First-principles data

Formula & System & Theory & Remark & Result \\
\hline
amorphous O66.67Ti33.33 & interstitial sodium, site-averaged, E_F at the VBM, referenced to bcc Na & r²SCAN & the same calculation in HSE06 failed its lab check; a learned potential made the glass & E_form for charge state +1 -4.25 eV; E_form for charge state 0 -1.41 eV \\
amorphous In20Ge21P12Se47 (at.%) & - & r²SCAN with HSE06's shift & a learned potential made the glass; this method failed a lab check: Tauc gap, between like materials & calculated Tauc gap 1.014 eV \\
amorphous In2O3-ZnO (molar ratio 47.1:52.9) & - & r²SCAN+rVV10 & a learned potential made the glass & Cahill-Pohl minimum thermal conductivity at 300 K 0.89 W/mK; κ_min (Cahill-Pohl, high-T limit) 0.99 W/mK; v_L 4.95 km/s; shear wave speed 2.40 km/s \\
amorphous In10Si13As6S71 (at.%) & - & r²SCAN+rVV10 & a learned potential made the glass & ρ 2.65 g/cc \\
amorphous TiO2–Bi2O3–SiO2 (88.5 mol% TiO2, 4.2 mol% Bi2O3, 7.3 mol% SiO2) & - & r²SCAN+rVV10 & a learned potential made the glass & ρ 4.252 g/cc; Young's modulus 108.886 GPa; average cation CN 5.493; mean bond length 1.962 Å; ΔE_f -3.137 eV atom⁻¹ \\
amorphous SnO2–ZnO–Ga2O3 (45.6 mol% SnO2, 43.3 mol% ZnO, 11.1 mol% Ga2O3) & - & r²SCAN+rVV10 & a learned potential made the glass & ρ 6.05 g/cc \\
amorphous Al2O3–ZrO2 (63.9 mol% Al2O3, 36.1 mol% ZrO2) & - & r²SCAN+rVV10 & a learned potential made the glass & Cahill-Pohl minimum thermal conductivity at 300 K 1.3 W/mK; κ_min (Cahill-Pohl, high-T limit) 1.7 W/mK; v_L 7.11 km/s; shear wave speed 3.90 km/s \\
amorphous In2O3-SnO2 (molar ratio 66.7:33.3) & - & r²SCAN+rVV10 & a learned potential made the glass & c_v (harmonic, 500 K) 0.417 J g⁻¹ K⁻¹; c_v (harmonic, 600 K) 0.429 J g⁻¹ K⁻¹ \\
amorphous Sb37Ge24Se39 & - & r²SCAN+rVV10 & a learned potential made the glass & c_v (harmonic, 500 K) 0.263 J g⁻¹ K⁻¹; c_v (harmonic, 600 K) 0.265 J g⁻¹ K⁻¹ \\
amorphous Si81Sr19 oxynitride with 56% N & - & r²SCAN with HSE06's shift & a learned potential made the glass & calculated Tauc gap 4.738 eV; refractive index n at λ = 633 nm 1.819 \\
amorphous Al2O3–Y2O3–SiO2 (44.3 mol% Al2O3, 19.7 mol% Y2O3, 36.1 mol% SiO2) & - & r²SCAN+rVV10 & a learned potential made the glass & average BEC of Al 2.73 e; average BEC of O -1.88 e; average BEC of Si 3.16 e; average BEC of Y 3.61 e \\
amorphous O60La20Al20 & phosphorus incorporated on the oxygen site, arithmetic mean over sites & HSE06 & this method missed its lab check; a learned potential made the glass; only 3 of 6 sites gave a value & vertical trap level above the valence band edge for q = +1 → 0 5.28 eV; E_C − E_t, vertical transition +1 → 0 -0.01 eV \\
amorphous B33H6Si61 (density 2.066 g/cm³) & - & r²SCAN+rVV10 & a learned potential made the glass; this method failed its lab check; its conductivities tend to be low & Allen-Feldman thermal conductivity at 100 K 0.361 W/mK; Allen-Feldman thermal conductivity at 150 K 0.483 W/mK; Allen-Feldman thermal conductivity at 200 K 0.553 W/mK; Allen-Feldman thermal conductivity at 250 K 0.595 W/mK; Allen-Feldman thermal conductivity at 400 K 0.651 W/mK; Allen-Feldman thermal conductivity at 500 K 0.666 W/mK \\
amorphous SiO2–Al2O3–TiO2 (75 mol% SiO2, 8.7 mol% Al2O3, 16.3 mol% TiO2) & - & r²SCAN+rVV10 & a learned potential made the glass; this method failed its lab check; its conductivities tend to be low & Allen-Feldman thermal conductivity at 300 K 0.855 W/mK; thermal diffusivity α at 300 K 0.485 mm²/s \\
amorphous SiO2–Al2O3 (94.2 mol% SiO2, 5.8 mol% Al2O3) & - & r²SCAN+rVV10 & a learned potential made the glass; this method failed its lab check; its conductivities tend to be low & Allen-Feldman thermal conductivity at 600 K 1.15 W/mK \\
amorphous O$_{0.5714}$In$_{0.1429}$Ga$_{0.1429}$Zn$_{0.1429}$ & indium vacancy, site-to-site average & r²SCAN & the same calculation in HSE06 failed its lab check; a learned potential made the glass & E(−1/−2) - E_VBM 1.13 eV; E(−2/−3) - E_VBM 0.80 eV; E(−1/−3) - E_VBM 0.97 eV \\
amorphous Ge21Si18As27Se34 (at.%) & - & r²SCAN+rVV10 & a learned potential made the glass; this method failed its lab check; its conductivities tend to be low & Allen-Feldman thermal conductivity at 600 K 0.191 W/mK \\
amorphous O63.64La18.18Si18.18 & chlorine incorporated on the oxygen site, averaged over sites, E_F = E_VBM, relative to Cl2 and O2 molecules & HSE06 & this method failed its lab check; a learned potential made the glass & E_form for charge state +1 -0.94 eV \\
amorphous HfO2–TiO2–SiO2 (77 mol% HfO2, 13 mol% TiO2, 10 mol% SiO2) & - & r²SCAN+rVV10 & a learned potential made the glass & high-frequency dielectric constant ε_∞ 4.31; zero-frequency dielectric constant 18.9 \\
amorphous Nb2O5–SiO2–ZrO2 (43.9 mol% Nb2O5, 37.4 mol% SiO2, 18.7 mol% ZrO2) & - & r²SCAN+rVV10 & a learned potential made the glass; the cells have voids & high-frequency dielectric constant ε_∞ 3.77; zero-frequency dielectric constant 16.3 \\
amorphous Ge15Sb17Te47S21 (at.%) & - & r²SCAN+rVV10 & a learned potential made the glass & c_v (harmonic, 500 K) 0.249 J g⁻¹ K⁻¹; c_v (harmonic, 600 K) 0.251 J g⁻¹ K⁻¹ \\
amorphous ZrO2–BaO–TiO2 (76 mol% ZrO2, 17 mol% BaO, 7 mol% TiO2) & - & r²SCAN+rVV10 & a learned potential made the glass; this method failed its lab check; its conductivities tend to be low & Allen-Feldman thermal conductivity at 600 K 0.978 W/mK \\
amorphous C36H21Si43 (density 2.448 g/cm³) & - & r²SCAN+rVV10 & a learned potential made the glass; this method failed its lab check; its conductivities tend to be low & Allen-Feldman thermal conductivity at 100 K 0.405 W/mK; Allen-Feldman thermal conductivity at 150 K 0.631 W/mK; Allen-Feldman thermal conductivity at 200 K 0.794 W/mK; Allen-Feldman thermal conductivity at 250 K 0.912 W/mK; Allen-Feldman thermal conductivity at 400 K 1.11 W/mK; Allen-Feldman thermal conductivity at 500 K 1.17 W/mK \\
amorphous Si36Al35Hf29 oxynitride with 20% N & - & r²SCAN+rVV10 & a learned potential made the glass & average BEC of Al 2.86 e; average BEC of Hf 4.52 e; average BEC of N -2.38 e; average BEC of O -2.04 e; average BEC of Si 3.31 e \\
amorphous Ge29Sb7Te64 & - & r²SCAN with HSE06's shift & a learned potential made the glass; this method failed a lab check: Tauc gap, between like materials & calculated Tauc gap 0.562 eV \\
amorphous In9As29Sb10Se52 (at.%) & - & r²SCAN+rVV10 & a learned potential made the glass & c_v (harmonic, 100 K) 0.212 J g⁻¹ K⁻¹; c_v (harmonic, 150 K) 0.249 J g⁻¹ K⁻¹; c_v (harmonic, 200 K) 0.266 J g⁻¹ K⁻¹; c_v (harmonic, 250 K) 0.275 J g⁻¹ K⁻¹; c_v (harmonic, 300 K) 0.280 J g⁻¹ K⁻¹; c_v (harmonic, 400 K) 0.285 J g⁻¹ K⁻¹ \\
amorphous Ge10Sb33Se57 (at.%) & - & r²SCAN+rVV10 & a learned potential made the glass & ρ 5.016 g/cc; Young's modulus 19.367 GPa; average coordination number Z 2.600; mean bond length 2.591 Å; ΔE_f -0.169 eV atom⁻¹ \\
amorphous Al2O3–HfO2–Ta2O5 (29.4 mol% Al2O3, 52.9 mol% HfO2, 17.6 mol% Ta2O5) & - & r²SCAN+rVV10 & a learned potential made the glass; this method failed its lab check; its conductivities tend to be low & Allen-Feldman thermal conductivity at 600 K 1.02 W/mK \\
amorphous O66.67Hf33.33 & aluminum incorporated on the hafnium site & HSE06 & this method failed its lab check; a learned potential made the glass; the carrier often lies away from the defect & standard deviation of the (0/-1) charge transition level above the VBM across sites 0.17 eV \\
amorphous Ge23Sb11Se66 (at.%) & - & r²SCAN+rVV10 & a learned potential made the glass & c_v (harmonic, 100 K) 0.209 J g⁻¹ K⁻¹; c_v (harmonic, 150 K) 0.250 J g⁻¹ K⁻¹; c_v (harmonic, 200 K) 0.270 J g⁻¹ K⁻¹; c_v (harmonic, 250 K) 0.281 J g⁻¹ K⁻¹; c_v (harmonic, 300 K) 0.287 J g⁻¹ K⁻¹; c_v (harmonic, 400 K) 0.294 J g⁻¹ K⁻¹ \\
amorphous HfO2–Al2O3–Ta2O5 (61.1 mol% HfO2, 20.8 mol% Al2O3, 18.1 mol% Ta2O5) & - & r²SCAN+rVV10 & a learned potential made the glass & ρ 7.571 g/cc; Young's modulus 145.247 GPa; average cation CN 5.740; mean bond length 2.004 Å; ΔE_f -3.379 eV atom⁻¹ \\
amorphous ZrO2–Nb2O5 (75 mol% ZrO2, 25 mol% Nb2O5) & - & r²SCAN+rVV10 & a learned potential made the glass & average BEC of Nb 6.06 e; average BEC of O -2.58 e; average BEC of Zr 5.43 e \\